Calculated properties

Bi4Ge6O17Se [P1] was studied in r²SCANh, where its theoretical Eg^dir equals 4.04 eV, its bandgap calculated with spin–orbit coupling (SOC) equals 3.63 eV, its theoretical density equals 6.09 g/cm^3 and its energy above the convex hull of competing phases equals 65 meV per atom.